DFT results

We ran PBEsol on Mg2CdZnSeS3 (space group Pm) and found that its aggregate compressional wave velocity V_P is 4.854 km s⁻¹, its transverse sound velocity v_t of the polycrystalline aggregate is 2.325 km s⁻¹ and its elastic-constant Debye temperature T_D is 273.6 K.
When ordered BaS0.5Te0.5 (space group P4/mmm) is calculated with r2SCAN, the volume is 38.9 Å³/atom.